DFT results

PBEsol predicts that Zn substituting for Cu at the Σ5 (210)[001] symmetric tilt grain boundary in fcc Cu (one Zn atom per 0.14 nm² of boundary, pulled along its normal at 0 K with the lateral lattice held, 30-site bicrystal 3.6 Å across at its narrowest with boundaries 12 Å apart, strain counted from the clean bicrystal's length, tension positive) has a normal stress (at 0% strain) of -1.9 GPa, a normal stress (at 3% strain) of 3.5 GPa, a normal stress (at 6% strain) of 8.0 GPa, a normal stress (at 9% strain) of 12.0 GPa, a normal stress (at 12% strain) of 15.2 GPa and a normal stress (at 15% strain) of 17.4 GPa.